Calculated properties

With r2SCAN, we obtain for CrCo2Ir (Cmcm) a color coordinate L* of 86, a CIELAB a* of 0.00, a CIELAB yellow-blue coordinate b* of -1 and a chroma C* of 1.
Calculations on Ag$_{4}$Al$_{7}$ (C2/m, no. 12) with r2SCAN yield a color coordinate L* of 91, a CIELAB a* of 0.00, a CIELAB yellow-blue coordinate b* of 0.00 and a chroma C* of 0.00.
Calculations on Zr$_{2}$Pd$_{9}$Sb (P4/mmm, no. 123) with r2SCAN yield a color coordinate L* of 82, a CIELAB a* of -4, a CIELAB yellow-blue coordinate b* of -1 and a chroma C* of 4.
Calculations on ZnIn2Bi (R3m) with r2SCAN+rVV10 yield a color coordinate L* of 89, a CIELAB a* of -3, a CIELAB yellow-blue coordinate b* of 1 and a chroma C* of 3.
Calculations on Sc$_{2}$ZrAgO (P4/mmm, no. 123) with r2SCAN yield a color coordinate L* of 77, a CIELAB a* of -3, a CIELAB yellow-blue coordinate b* of -3 and a chroma C* of 4.
Calculations on Na$_{3}$Sr$_{7}$Pt$_{2}$ (Cmmm, no. 65) with r2SCAN yield a color coordinate L* of 85, a CIELAB a* of -1, a CIELAB yellow-blue coordinate b* of 15 and a chroma C* of 15.
With r2SCAN, we obtain for silver selenide (Cmcm, no. 63) a color coordinate L* of 67, a CIELAB a* of 2, a CIELAB yellow-blue coordinate b* of -4 and a chroma C* of 5.
With r2SCAN, we obtain for Sc$_{2}$NbNi$_{9}$ (P4/mmm, no. 123) a color coordinate L* of 83, a CIELAB a* of 0.00, a CIELAB yellow-blue coordinate b* of 0.00 and a chroma C* of 0.00.